DFT results

[HSE06 hybrid DFT] cubic BN, Zn on B's site, charge 0, spin 1/2, about C3v symmetry, nucleus: Zn with 4 N at 1.80 to 1.86 Å, part of the defect, 1.86 Å from the atom with the most spin (remark: the isotropic part lacks core polarization): a_iso(⁶⁷Zn) = -49.4 MHz, b(⁶⁷Zn) (hyperfine convention A∥ = a + 2b) = 18.0 MHz
[HSE06 hybrid DFT] β-Ga2O3 in C2/m, Ca on Ga's site next to Zn on Ga's site, charge -1, spin 1/2, on the Ga site with 4 O at a mean 1.84 Å and the Ga site with 6 O at a mean 2.00 Å, about C1 symmetry, nucleus: Zn with 4 O at 1.88 to 1.97 Å, part of the defect, 1.97 Å from the atom with the most spin (remark: the isotropic part lacks core polarization): a_iso(⁶⁷Zn) = -13.8 MHz, b(⁶⁷Zn) (hyperfine convention A∥ = a + 2b) = -1.69 MHz
[PBEsol on HSE06 geometries] wurtzite zinc oxide in #186, Pd_{Zn}, charge +2, spin 1, about C3v symmetry, nucleus: Zn with 4 O at 1.94 to 2.01 Å, 3.37 Å from the atom with the most spin, mean of 6 alike (remark: the isotropic part lacks core polarization): a_iso(⁶⁷Zn) = -2.07 MHz, b(⁶⁷Zn) (hyperfine convention A∥ = a + 2b) = 1.02 MHz
[r²SCAN on HSE06 geometries] 3C-silicon carbide, Zn_{Si}, 3C polytype, charge +1, spin 3/2, about Td symmetry, nucleus: Zn with 4 C at 2.07 Å, part of the defect, 2.07 Å from the atom with the most spin (remark: the isotropic part lacks core polarization): a_iso(⁶⁷Zn) = -40.0 MHz, b(⁶⁷Zn) (hyperfine convention A∥ = a + 2b) = 0.00 MHz
[HSE06 hybrid DFT] rutile tin dioxide in #136, Zn_{Sn}, charge 0, spin 1, about C2v symmetry, nucleus: Zn with 4 O at 1.98 to 2.08 Å, part of the defect, 2.32 Å from the atom with the most spin (remark: a lower, rearranged state exists; the isotropic part lacks core polarization): a_iso(⁶⁷Zn) = -3.97 MHz, b(⁶⁷Zn) (hyperfine convention A∥ = a + 2b) = 0.12 MHz
[HSE06 hybrid DFT] IGZO in #10, nearest-neighbor Sn_{Ga}–Zn_{Ga} pair, Ga and Zn ordered in rows, charge +1, spin 1/2, about C1 symmetry, nucleus: Zn with 4 O at 1.95 to 2.11 Å, part of the defect, 2.11 Å from the atom with the most spin (remark: the isotropic part lacks core polarization): a_iso(⁶⁷Zn) = -10.8 MHz, b(⁶⁷Zn) (hyperfine convention A∥ = a + 2b) = -0.48 MHz